Simulation summary

## VRuPtNi (Pmmm), Nb-on-vanadium substitution (Nb_{V}), 1 in 8
DFT (r2SCAN) results
average DOS within approximately ±0.4 eV of the Fermi level: 0.872 states/eV per atom